Computed values

| crystal | symmetry | system | method | remark | result |
|---|---|---|---|---|---|
| diamond-cubic germanium | - | Si–O defect pair (Si_Ge–O_i), at the measured lattice, charge 0, Cs symmetry, local vibrational mode: the highest of 4, shared by the defect's O and Si | PBEsol | - | harmonic vibrational frequency (64-site supercell, single k-point) 967 cm^-1 |
| (2×1)-reconstructed Si(100) surface with each dimer atom capped by a single H | - | gain peak (mostly the antisymmetric C-H stretch of CH3 bonded to C; the higher in wavenumber of 2 such) in the infrared difference spectrum (after less before, reacting groups only, field normal to the surface, 20 cm-1 line width) of the step Si-H* + Ir(acac)3 → Si-Ir(acac)2* + Hacac, 1.2 nm² supercell | r2SCAN+rVV10 | the product may have lower forms | ω_harm 3132 cm^-1 |
| β-Si3N4(0001) surface terminated with 6.0 NH2 and 6.0 NH per nm² | - | band of the twist of NH2 bonded to Hf and Si (mixed with the rock of NH2 bonded to Hf and Si; one mode per cell) at the reacting site before the step N-Hf(NH2)(NEtMe)2* + NH3 → N-Hf(NH2)2(NEtMe)* + HNEtMe (earlier: Hf(NEtMe)4 binds at N-H and loses NEtMe as HNEtMe, then NH3 replaces the grafted group's NEtMe with NH2, releasing HNEtMe), 1.5 nm² supercell | PBEsol | such values missed their lab check in r2SCAN+rVV10 | ω_harm 885 cm^-1 |
| hydroxylated monoclinic HfO2(-111) with terminal and bridging OH densities of 2.3 and 2.3 nm⁻² respectively | - | band of the bend of CH bonded to two C and Ru (mixed with the C-C stretch of CH bonded to two C and Ru; the 4th highest in wavenumber of 6 such; 2 modes per cell) at the reacting site after the step O-H* + RuCp2 → O-Ru(C5H5)* + CpH, 1.3 nm² supercell | r2SCAN+rVV10 | such values missed their lab check in r2SCAN+rVV10; the product may have lower forms | harmonic vibrational frequency (intensity-weighted average) 1006 cm^-1; harmonic vibrational frequency upon H-to-D isotopic substitution 778 cm^-1 |
| α-cristobalite SiO2(101) surface with 4.9 single silanol groups per nm² | - | band of the skeletal bend at N bonded to two C and Hf (mixed with the skeletal bend at Hf bonded to N and four O; one mode per cell) at the reacting site before the step O-Hf(NEtMe)(OH)2* + H2O → O-Hf(OH)3* + HNEtMe (earlier: Hf(NEtMe)4 binds at O-H and loses NEtMe as HNEtMe, then H2O replaces the grafted group's NEtMe with OH, releasing HNEtMe (twice)), 1.6 nm² supercell | rev-vdW-DF2 | such values missed their lab check in r2SCAN+rVV10 | ω_harm 424 cm^-1 |
| monoclinic zirconia | - | Ca–Si defect pair (Ca_Zr–Si_Zr), charge -2, C1 symmetry, local vibrational mode: the 3rd highest of 3 | RPBE at r2SCAN's lattice | its lab check passed, but had no case like this; may lie within the host's longitudinal optical band | harmonic vibrational wavenumber 804 cm^-1 |
| amorphous InGaZnO4 with 6.9 OH per nm² | - | band of the In-O stretch of OH bonded to Al and In (mixed with the bend of OH bonded to Al and In; the higher in wavenumber of 2 such; one mode per cell) at the reacting site before the step O-H* + O-AlMe2* → (O)2AlMe* + CH4 (earlier: AlMe3 monomer binds at O-H and loses Me as CH4), 1.2 nm² cell | rev-vdW-DF2 | such values missed their lab check in r2SCAN+rVV10; one small patch, and a learned potential made the glass | ω_harm 391 cm^-1 |
| wurtzite aluminum nitride | P63mc, No. 186 | Ga–Si defect pair (Ga_Al–Si_Al), charge -1, Cs symmetry, local vibrational mode: the only one, mainly a stretch of N-Si | HSE06 at r2SCAN's lattice | - | harmonic vibrational frequency (72-site supercell, single k-point) 970 cm^-1 |